| Crystal | Symmetry | Case | Method | Remark | Result | lab value |
|---|---|---|---|---|---|---|
| 4H-SiC | P63mc | -1.5% biaxial strain in the (10-10) plane | DFT (PBE) | - | hole mass (harmonic mean over directions) 0.593 m_e | unstrained SiC (4H, P63mc): hole mass 1 m_e (density-of-states) |
| rhombohedral Ta$_3$MoO$_6$ | No. 146 | - | SCAN | doubtful: it includes the strain energy of another functional's geometry | formation energy -2.16 eV per atom | - |
| antifluorite K$_2$Te | - | applied [001]–[110] shear of +4.5% | B3PW91 | - | calculated smallest direct gap 3.638 eV | - |
| tetragonal LaYAl$_2$O$_6$ | No. 123 | P = 20 GPa | WC | doubtful | hole mass (harmonic mean over directions) 0.814 m_e | - |